* clean TiN(100), full inhibitor layer of butylamine (bound by BuNH2 → C4H10N* + ½ H2), 1.78 nm² cell, 5.6 molecules per nm²: r2SCAN+rVV10 work function 2.85 eV
* the gas-phase dissociation SnF2(NH2)⁺ → SnF(NH2) + F⁺: ωB97M-V//ωB97X-D3(BJ) (remark: not checked against measurements; a structure keeps a stray imaginary mode) energy change on dissociation at 0 K 11.56 eV
* bare monoclinic HfO2(-111), reaction Hf* + 4 Hacac(g) → Hf vacancy holding 4 H + Hf(acac)4(g) at a top Hf atom (originally bonded to 6 O), 1.31 nm² cell: RPBE//r2SCAN+rVV10 (remark: r2SCAN+rVV10 missed its lab check on which materials etch) ΔE_rxn per atom removed (overall reaction) -0.85 eV
* Si(100)-(2×1), with one H on each dimer atom, Al atom (in C2H6Al; bonded to 2 C, and to Si of the surface) of reacted AlHMe2 (inserted into a surface Si-Si bond), coverage 0.85 per nm²: PBEsol ΔSCF on r2SCAN+rVV10 geometries (remark: its lab check passed, but had no case like this; its calibration, in a metal, may not carry over; other products may be lower) Al 2p3/2 binding energy (referenced to the vacuum level of the adsorbate-free surface, calibrated to one measured line) 77.54 eV
* acetic acid adsorbed on aminated monoclinic HfO2(001), with 3.8 bridging NH2 and 3.8 bridging OH per nm², coverage 0.95 per nm², reacted: split into C2H3O2 (on Hf) and H (on N), 1 O-H bond opened: rev-vdW-DF2//r2SCAN+rVV10 (remark: not checked against measurements; the surface is metastable, as it has a lower form; other products may be lower) energy change on reactive adsorption of the gas-phase molecule (negative if exothermic) -1.62 eV
* hydroxylated α-Al2O3(0001), with 15.3 bridging OH per nm², reaction O-AlMe2* + H2O → O-AlMe(OH)* + CH4 (co-reactant's ligand exchange; following O-H* + AlMe3 → O-AlMe2* + CH4; the grafted Al is bonded to one O and one OH of the surface), 1.37 nm² cell: RPBE//r2SCAN+rVV10 (remark: r2SCAN+rVV10 missed its lab check on barriers) surface reaction barrier from the adsorbed reactant, E_act 0.74 eV, TS energy vs. separated reactants 0.47 eV, activation energy of the reverse reaction starting from the adsorbed products 1.85 eV
* organosilicate glass (SiCOH) with CH2 as a quarter of its bridges (modelled as Si32C16O48H32), one HF molecule, at one cell's bottleneck, centred 2.26 Å from the nearest atom of the undisturbed glass, closest contact H to H 1.99 Å: r2SCAN+rVV10 (remark: the glass is a bond-switching model) hopping distance for the barrier crossing 3.2 Å, Δr_max of the glass atoms (initial to final state of the jump) 0.5 Å, single-jump E_a from the less stable side (coarser settings) 0.18 eV, energy barrier for that single jump from its lower-energy side at coarser settings 0.25 eV
* gas-phase dissociative ionization e⁻ + Hf(NMe2)2(OMe) → Hf(NMe2)2 + OCH3⁺ (rearranged) + 2 e⁻: B2GP-PLYP-D3(BJ)//ωB97X-D3(BJ) (remark: not checked against measurements) thermodynamic energy threshold E_thr at 0 K 12.17 eV
* bare W(110), reaction [C2H5O]* + HfCp2Me2 → Me* + [C2H5O]Hf(C5H5)2Me (HfCp2Me2 = bis(cyclopentadienyl)dimethylhafnium) at a full inhibitor layer of ethanol (bound by EtOH → C2H5O* + ½ H2; 6.7 per nm²), 1.48 nm² cell, gas at 10 Pa: transition-state theory on r2SCAN+rVV10 (remark: not checked against measurements; a higher saddle may lie on the way; an inhibitor lifts off the surface, over an unknown barrier; from a constrained structure, not a true saddle; includes a rearrangement of the surface; the separated products may be too high; the top may be a constrained point on the way into the layer; with estimated vibrations) log₁₀ of the net reaction rate per surface site (s⁻¹) at 150 °C, side reactions ignored -27.8, log₁₀ of the net reaction rate per surface site (s⁻¹) at 250 °C, side reactions ignored -23.2, log₁₀ of the net reaction rate per surface site (s⁻¹) at 350 °C, side reactions ignored -20.1
* alpha-cristobalite SiO2 (101) surface carrying 4.9 × 10¹⁴ single silanols/cm², band of the Si-O stretch of OH bonded to Hf and Si (mixed with the motion of the slab's own bonds; one mode per cell) at the reacting site before the step Hf-O-H* + HfCl4 → Hf-O-HfCl3* + HCl (earlier: HfCl4 binds at O-H and loses Cl as HCl, then H2O replaces the grafted group's Cl with OH, releasing HCl (three times)), 1.6 nm² cell: r2SCAN+rVV10 (remark: not checked against measurements) per-cell infrared absorption intensity for light polarized normal to the surface 24 km/mol
* CH3CCH surface species on a TaSi2(10-12) slab with silicon termination: rev-vdW-DF2 ΔZPE_ads 0.08 eV, Bader charge on the adsorbate (net) -1.55 e, work function change upon adsorption at one adsorbate per 1.53 nm² -0.29 eV, upper end of the adsorbate's harmonic vibrational spectrum 3002 cm-1
* gaseous RhF3, name: rhodium trifluoride: ωB97X-D3(BJ) Hirshfeld atomic charge of Rh 0.75 e, Hirshfeld charge per F atom -0.25 e, spin population (Hirshfeld) of the rhodium atom 1.50, min. Hirshfeld spin on one F atom 0.09, highest fluorine atomic spin population (Hirshfeld) 0.20
* a-InGaZnO4 cooled at a rate of 270 × 10¹² K/s, O atom (neighbours Ga at 1.86 Å (which has 4 O), In at 2.08 Å (5 O), Zn at 2.24 Å (6 O), In at 2.30 Å (4 O); 3.53 Å from the defect) at an O vacancy holding one H (charge -1; as H on metal; the missing O was bonded to 2 In, 1 Ga and 1 Zn; nearest metals In at 1.9 Å, Ga at 1.9 Å, Zn at 2.0 Å, In at 2.7 Å and Ga at 3.6 Å): r2SCAN (remark: not checked against measurements; a learned potential made the glass; it may ionize in a larger cell; metals trap two of the electrons, and in HSE06 such forms are almost never as stable as charge +1; without the cell's charged background, about 0.2 eV higher per unit of positive charge; with the core hole its sign may differ) initial-state O 1s core-level shift (CLS) from the mean O binding energy in the defect-free film 0.20 eV, initial-state O 1s core-level binding energy shift relative to the same atom in the defect-free structure -0.44 eV
* 4H-silicon carbide, O interstitial complexed with the O interstitial (O_i–O_i), 4H polytype, charge 0, Cs symmetry, atom: the defect's O with the shorter distance to its nearest C, with 1 C and 1 Si as neighbours: r2SCAN C–O–Si bond angle 101 degrees
* t-ZrO2 (110) slab in vacuum (P42/nmc, 6 cation layers), indexed on a 3.6 × 3.6 × 5.2 Å cell, at +3% biaxial strain, bare, held to its symmetry: r2SCAN+rVV10 (remark: not checked against measurements; keeps its phase only while its symmetry is held) d_1,2 (cation layers numbered from the surface, mean of both surfaces) 2.560 Å, d_2,3 (cation layers numbered from the surface, mean of both surfaces) 2.537 Å, d_3,4 (cation layers numbered from the surface, mean of both surfaces) 2.529 Å
* atomic Cl on CO-precovered Ir(111) (5.8 CO/nm²), 1.03 nm² cell: r2SCAN+rVV10//rev-vdW-DF2 (remark: the same calculation in rev-vdW-DF2 missed its lab check on clean surfaces) binding energy to the surface (negative if bound) -3.21 eV, adsorption energy relative to that on the clean surface (positive = destabilized) 0.19 eV
* gas-phase reaction of Ru(CO)3 with H2O giving the oxidative-addition product RuH(OH)(CO)3: transition-state theory with Eckart tunneling on PBE0-D3(BJ)//ωB97X-D3(BJ) (remark: the same calculation in ωB97M-V missed its lab check on rates; overstated, as the saddle lies below the reactants; may be far slower at low pressure) log₁₀[k_∞(100 °C)/(cm³ molec⁻¹ s⁻¹)] -13.4, log₁₀[k_∞(200 °C)/(cm³ molec⁻¹ s⁻¹)] -13.4, log₁₀[k_∞(300 °C)/(cm³ molec⁻¹ s⁻¹)] -13.4, log₁₀[k_∞(400 °C)/(cm³ molec⁻¹ s⁻¹)] -13.3
* Ta(CH3O)4 adsorbed on the nitrogen-terminated (10-11) face of epsilon-phase TaN: rev-vdW-DF2 shortest adsorbate-to-substrate Ta–N bond distance 2.18 Å, shortest Ta(adsorbate)–Ta(surface) bond length 2.78 Å, shortest adsorbate-to-substrate O–Ta bond distance 2.09 Å, max. Ta-O bond length (adsorbate) 2.19 Å, max. C-O bond length (adsorbate) 1.44 Å
* antipolar Pbca Hf0.5Zr0.5O2 co-doped with 12.5% Y and 6.25% Ge on the cation sublattice and charge-compensated by 3.12% vacancies on the O sublattice, stress-free, one quasi-random Hf13Zr13Y4Ge2O62 cell: r2SCAN+rVV10 average QTAIM atomic charge of Y 2.25 e, average QTAIM atomic charge of Hf 2.72 e, average QTAIM atomic charge of Zr 2.68 e, average QTAIM atomic charge of Ge 2.48 e, average QTAIM atomic charge of O -1.36 e
* W_Ni substitutional defect at the (110) twin boundary of MnP-type NiSi, 1.47 solute atoms per nm²: RPBE (remark: not checked against measurements) energy of segregation from the same kind of site in bulk NiSi to the most stable site (negative if bound) -0.40 eV
* amorphous InGaO_x (In/Ga = 1/2), O atom (bonded to 2 In and 1 Ga; 2.69 Å from the defect) at an O vacancy holding one H (charge +1; as H on metal; the missing O was bonded to 2 In and 1 Ga; nearest metals Ga at 1.9 Å, In at 2.2 Å, In at 2.4 Å, Ga at 3.0 Å and Ga at 3.4 Å): HSE06 on r2SCAN geometries (remark: such values missed their lab check; a learned potential made the glass) C_Q (e²qQ/h) of ¹⁷O 6.65 MHz
* gas-phase reaction MoOBr → MoBr + O: r2SCAN+rVV10//PBE0-D3(BJ) (remark: not checked against measurements) reaction enthalpy at 298 K 611.2 kJ/mol
* gas-phase ion-pair formation e⁻ + AlH2Ph → AlHPh⁺ + H⁻ + e⁻: CCSD(T)//ωB97X-D3(BJ) (remark: not checked against measurements) thermodynamic energy threshold E_thr at 0 K 9.40 eV
* cyclo[CH(CH2CH3)CH2CH2CH2CH2] adsorbed on Rh(111): optB88-vdW//rev-vdW-DF2 (remark: the same calculation in rev-vdW-DF2 missed its lab check) binding energy to the surface (negative if bound) -1.00 eV, E_f (vs. CH4(g), H2(g)) 3.65 eV
* polar orthorhombic (Pca21) Hf0.5Zr0.5O2 with Ba on 3.12% of the cation sites and compensating vacancies on 1.56% of the O sites, stress-free, one quasi-random Zr16Hf15BaO63 cell, uniform polarization reversal through the tetragonal structure: r2SCAN (remark: the same calculation in r2SCAN+rVV10 missed its lab check; real films switch at far lower fields) intrinsic switching field from the maximum slope of the energy path, forward 11.5 MV/cm, E_c (intrinsic, max. path slope, backward) 5.3 MV/cm
* titanium disilicide in No. 70, Rh diffusing by the vacancy mechanism, on Ti's site, paired with a vacancy of Ti, axes a < b < c: r2SCAN (remark: not checked against measurements) vacancy–solute binding energy, positive for attraction 0.46 eV
* NH3 on the (111) surface of molybdenum: detailed balance with unit sticking on rev-vdW-DF2 (remark: this method missed its lab check on binding energies) base-10 logarithm of the desorption rate constant in s⁻¹ at 200 °C 4.3, base-10 logarithm of the desorption rate constant in s⁻¹ at 300 °C 6.1, base-10 logarithm of the desorption rate constant in s⁻¹ at 400 °C 7.3
* ordered Ga0.125Al0.875N in No. 8, Ta interstitial (Ta_i), an ordered alloy, with the pure elements as reservoirs: rev-vdW-DF2 with HSE06 band edges (remark: a lower state may be missing; an unsure finite-size correction; not checked against measurements) defect formation energy with E_F halfway between the VBM and CBM 9.64 eV, defect charge state q (E_F at midgap) 3 e
* β-Ga2O3 in C2/m, C on O's site, threefold (two tetrahedral Ga neighbors) O site, charge +4, C relaxed off the site, like an interstitial beside a vacancy, no free-carrier scattering, 1e20 defects/cm³, averaged over directions: HSE06 (partly with r2SCAN force constants) + T-matrix and Boltzmann transport (remark: the same calculation in r2SCAN missed its lab check on dopants that give free carriers; the defect's scattering is probably a little low; rough, as an atom is too loosely held to be harmonic) LTC at 300 K with a 20 nm boundary MFP 3.85 W/m·K, LTC at 300 K with a 100 nm boundary MFP 5.11 W/m·K, LTC at 300 K with a 1000 nm boundary MFP 6.47 W/m·K
* CH3C(O)CHCCH2 surface species on a NiSi2(111) slab with silicon termination: optB88-vdW//rev-vdW-DF2 (remark: the same calculation in rev-vdW-DF2 missed its lab check on binding energies) harmonic-oscillator adsorption free energy at 10 Pa, 200 °C -1.23 eV, harmonic-oscillator adsorption free energy at 10 Pa, 300 °C -0.90 eV, harmonic-oscillator adsorption free energy at 10 Pa, 400 °C -0.58 eV
* aniline adsorbed on a free monolayer of h-BN, coverage 0.74 per nm², intact: r2SCAN+rVV10 (remark: not checked against measurements) ΔE_ads (negative means binding) -0.57 eV
* coincidence interface of Rh(111) with β-Si3N4(0001), matched at 25:3 surface cells, rotated by 30°, Si3N4 strained by 2% and 2%: r2SCAN (remark: this method missed its lab check; an idealized interface) W_adh 2.50 J/m²